Calculated properties

formula	symmetry	system	functional	remark	result
amorphous HfO2	-	reaction Hf-O + H2S → Hf-SH + H-O of one molecule with one Hf-O bond, at one 2.01 Å bond picked as typical, with the attacked Hf bonded to 5 O, and the leaving O to 3 Hf at angles of 104° and 137° to the bond	transition-state theory on r2SCAN+rVV10	not checked against measurements; a learned potential made the glass; other bonds change too; may be several orders of magnitude too high; the search is unsure in glasses with a metal; the attacked bond doesn't fully break; no tunnelling or back reaction	log10 of the first-order rate constant in s⁻¹ at 25 °C for a molecule adjacent to the bond 11.6; log10(r/s⁻¹) for the per-bond rate r at 25 °C and an equilibrium gas pressure of 1 bar -78.7
diamond (carbon)	-	substitutional Bi, neutral, 1 unpaired electron	HSE06 (partly with r2SCAN force constants) + T-matrix and Boltzmann transport	the same calculation in r2SCAN missed its lab check; leaves out scattering by the defect's spin or reorientation; from a small supercell, whose images affect the defect strongly	number density of defects degrading the 300 K lattice thermal conductivity by 10% 8.2e+17 per cm³; number density of defects degrading the 300 K lattice thermal conductivity by 50% 1.3e+19 per cm³
reaction Si2Cl6* → 2 SiCl3* on Ni-terminated δ-Ni2Si(100) (axes b < a < c) precovered with 1.9 CH2CHCH2 per nm²	-	1.05 nm² cell	harmonic transition-state theory on RPBE//rev-vdW-DF2	the barrier may be too high, as the path starts above the reactants' lowest state; the layer rearranges into a higher form than its reference, and a lower one may exist; may be too fast, as any rise to the separated fragments isn't counted	log10 of the reactive sticking coefficient at 300 °C, neglecting site blocking by the layer -29.2
gaseous Ge(iPr)Cl3	-	name: trichloro(isopropyl)germane	binary-encounter-Bethe (BEB) theory on G0W0 levels//ωB97X-D3(BJ)	not checked against measurements	Maxwellian EII rate coefficient at kT_e = 2 eV 3.4e-16 m³/s; Maxwellian EII rate coefficient at kT_e = 3 eV 3.5e-15 m³/s; Maxwellian EII rate coefficient at kT_e = 5 eV 2.6e-14 m³/s; Maxwellian EII rate coefficient at kT_e = 10 eV 1.5e-13 m³/s
single F-for-O substitution in a low-density model of amorphous InGaZnO4 at 5.24 g/cm³	-	at an O site originally bonded to Zn at 1.99 Å, Zn at 2.00 Å, In at 2.05 Å, In at 2.16 Å	r2SCAN	a learned potential made the glass; not checked against measurements; one site in one model; one of its charges may have a lower form; in a larger cell the conduction band may take its electrons; the ion has left its site, so it's more like an interstitial near a neutral vacancy; includes a lasting rearrangement of the glass	(+1/-1) thermodynamic transition level below the conduction band edge -0.81 eV
0.25 ML O(hcp)/Ru(0001)-(2×2)	-	C atom (in C6H8Ru; bonded to H, 2 C and Ru; one of 4 alike) of reacted (benzene)(1,3-cyclohexadiene)ruthenium (split into C6H8Ru (on O and Ru) and C6H6 (with no bond to the surface)), coverage 0.99 per nm²	PBEsol ΔSCF on r2SCAN+rVV10 geometries	not checked against measurements; other products may be lower	core-level C 1s binding-energy shift (relative to C bonded to H, 2 C and Ru in gaseous Ru(C6H6)(chd), a mean over 4 such atoms, after adding the adsorbate-free surface's work function) -0.19 eV
single-layer NbOI2 with the NbOI2 structure	-	at +4% biaxial strain, in a form with the cell's two metals shifted opposite ways, on the polar form's lattice	r2SCAN	not checked against measurements	total energy minus that of the polar form 18.71 meV per 8-atom cell
monoclinic zirconium oxide	-	defect pair of substitutional Hf on the Zr site and substitutional Ta on the Zr site, charge 0, spin 1/2, about C1 symmetry, nucleus: O with 3 Zr at 2.17 to 2.25 Å and 1 Ta at 2.23 Å, 2.23 Å from the atom with the most spin	DD-PBE0 on HSE06 geometries	-	a_iso(¹⁷O) 2.40 MHz; ¹⁷O anisotropic hfi parameter (A∥ − a)/2 -1.63 MHz; ¹⁷O NQCC -1.43 MHz; site spin magnetisation (Voronoi-cell integration) 0.026 electrons
magnesia	-	substitutional Ni on the Mg site, charge +1, spin 1/2, about D4h symmetry, nucleus: Ni with 6 O at 1.94 to 2.13 Å, part of the defect and with the most spin	PBEsol on HSE06 geometries	transition-metal guests' couplings missed their lab check; much of the isotropic part may be the PAW potential's error; the orbital term is left out, and may be large	⁶¹Ni isotropic hyperfine coupling constant a_iso 38.6 MHz
reaction Al(dmap)Cl* → AlCl* + dmap* on Al/Cu-terminated θ-CuAl2(101)	-	dmap: 1-dimethylamino-2-propoxide	harmonic transition-state theory on r2SCAN+rVV10//rev-vdW-DF2	the same calculation in rev-vdW-DF2 missed its lab check on barriers	200 °C forward rate constant, log10(k/s⁻¹) -2.4; 300 °C forward rate constant, log10(k/s⁻¹) 0.4; 400 °C forward rate constant, log10(k/s⁻¹) 2.3; lg(k_rev/s⁻¹) at 300 °C, site-normalised, unit coverages 6.8
tantalum monocarbide	Fm-3m	I interstitial, I takes a site of C and pushes that atom out, under 1 bar each of HI and H2, if no compound forms	r2SCAN	not checked against measurements; the small cell strains the interstitial, raising its energy	base-10 logarithm of the solid solubility of iodine at 100 °C in atoms per matrix atom -198.8; base-10 logarithm of the solid solubility of iodine at 400 °C in atoms per matrix atom -112.5; base-10 logarithm of the solid solubility of iodine at 800 °C in atoms per matrix atom -72.4
alpha-aluminium oxide	R-3c	defect pair of substitutional Ge on the Al site and substitutional La on the Al site, charge +2, spin 1/2, about C1 symmetry, nucleus: Ge with 6 O at 1.87 to 1.94 Å, part of the defect, 5.34 Å from the atom with the most spin	HSE06	the isotropic part lacks core polarization	principal HFCC A(⁷³Ge), smallest in magnitude 0.13 MHz; intermediate-magnitude principal value of the ⁷³Ge hyperfine tensor 0.19 MHz; ⁷³Ge A-tensor eigenvalue of largest magnitude 0.20 MHz
cubic Y2O3	Ia-3	F on O's site next to Hf on Y's site, charge 0, on the Y site with 6 O at 2.25 to 2.33 Å	r2SCAN	-	Q_Y (Bader, single atom at r = 2.1 Å from the defect centre) 2.15 e; Q_Y (Bader, single atom at r = 2.4 Å from the defect centre) 2.11 e; Q_O (Bader, single atom at r = 2.4 Å from the defect centre) -1.47 e; Q_Y (Bader, single atom at r = 2.9 Å from the defect centre) 2.08 e; O Bader charge averaged over 2 atoms located 2.9 Å from the center of the defect -1.45 e; O Bader charge averaged over 2 atoms located 3.1 Å from the center of the defect -1.46 e
Ta	Im-3m	randomly placed Mg atoms on Ta sites, 6.0 per 100 lattice sites	LDA on PBEsol geometries	-	Fermi-level DOS per atom 1.1 states/(eV atom)
reaction MoCp2Cl2* → MoCpCl2* + (Cp)* on Mo(110) precovered with 1.7 (Cp) per nm²	-	1.75 nm² cell	rev-vdW-DF2	this method missed its lab check on clean surfaces' barriers; an adsorbed state may be short-lived; the path may rise further; only an estimate, as no saddle converged	activation energy (Ea) relative to the adsorbed reactant state 0.49 eV
amorphous Ga-Zn mixed oxide with a molar Ga-to-Zn ratio of 2:1	-	O atom (bonded to 1 Ga and 2 Zn; to 2 Ga and 2 Zn without the defect; 2.35 Å from the defect) at an O vacancy (charge +2; the missing O was bonded to 2 Ga and 2 Zn; nearest metals Ga at 2.1 Å, Zn at 2.2 Å, Ga at 2.4 Å, Ga at 3.5 Å and Zn at 3.5 Å)	HSE06 on r2SCAN geometries	such values missed their lab check; a learned potential made the glass; includes a lasting rearrangement of the glass; the sign means little, as η is near 1	¹⁷O NMR quadrupolar coupling parameter C_Q -4.19 MHz
C at an interstitial site near the interface between (1-100)-oriented 4H-SiC and its SiO2 overlayer	-	5.1 Å into the amorphous SiO2 from interface 2, bonded to 1 O + 1 Si at charge +2, bonded to 1 O + 2 Si at charge -2	r2SCAN	one site in one model; one charge is only metastable; includes a wider rearrangement of the stack; its depth differs with its charge; the same calculation in HSE06 missed its lab check	Fermi level above the 4H-SiC VBM at which charge states 0 and -1 have equal formation energy 3.03 eV
ZrO2 (polar orthorhombic, No. 29) doped with Y and V on 6.25% and 6.25% of the cation sites respectively	-	stress-free, one quasi-random Zr28Y2V2O64 cell	r2SCAN+rVV10	-	effective CN of O 3.1; average bond length of O 2.106 Å
NaCl-type Al0.75Sc0.25N containing compensating cation vacancies on 2.08% of the cation sites and compensating N vacancies on 2.08% of the N sites	-	stress-free, one quasi-random Al35Sc12N47 cell	HSE06 on r2SCAN+rVV10 geometries	not checked against measurements	valence band offset relative to the wurtzite phase (anion-aligned) 0.07 eV; conduction band minimum relative to that of the wurtzite phase, anion-aligned 0.09 eV
the aqueous cleavage of the Si-N bond of Si(CH3)3-NHSiH3 (a cluster model of SiCN) by HF2⁻ with NH4⁺	-	3 further explicit waters, etchant at 1 mol/L, its parts already together, direct path with no adduct	r2SCAN-D4/SMD//B3LYP-D4	this method missed its lab check	relative Gibbs energy of the pre-reactive complex (25 °C, separated reactants as zero) 22.8 kJ mol⁻¹; ΔG‡ relative to separated reactants (Si-F forming, Si-N breaking, 25 °C) 62.3 kJ mol⁻¹; ΔGPC relative to isolated reactants (T = 25 °C) -11.8 kJ mol⁻¹
amorphous In-Ga oxide (In:Ga = 1:5)	-	Ga atom (bonded to 5 O; 2.43 Å from the defect) at interstitial H (charge -1; as a hydroxyl; nearest metals Ga at 2.4 Å, In at 2.6 Å, Ga at 2.6 Å, Ga at 2.9 Å and In at 3.2 Å)	r2SCAN	such values missed their lab check; a learned potential made the glass; metals trap two of the electrons, and in HSE06 such forms are almost never as stable as charge +1; includes a lasting rearrangement of the glass	⁷¹Ga NMR quadrupolar coupling parameter C_Q 11.8 MHz; ηQ 0.77
product complex of the gas-phase ligand exchange Hf(N(CH3)2)3Cp + AlH3 → HfH(N(CH3)2)2Cp + AlH2(N(CH3)2)	-	singlet	PBE0-D3(BJ)//ωB97X-D3(BJ)	not checked against measurements	ΔH(298 K) relative to separated reactants -169.1 kJ mol⁻¹
Co atom inserted into amorphous In2O3	-	mean over cells' lowest sites	DD-PBE0 on r2SCAN geometries	not checked against measurements; a learned potential made the glass; charge or spin leaves the guest in some cells; an electronic state is unsure; a charge between them is left out, as it didn't stay on the guest	(+3/-1) thermodynamic transition level above the valence band edge 2.49 eV
clean InAs(001)(2×4)-β2	-	reaction Sb(CH3)3(g) → Sb(CH3)2* + CH3* (dissociative adsorption) at the two atoms of one dimer (bare As and bare As), the dimer is a top one, 2.96 nm² cell	rev-vdW-DF2//r2SCAN+rVV10	not checked against measurements; the adsorbed state is at another site	pre-reaction adsorption energy, negative when bound -0.86 eV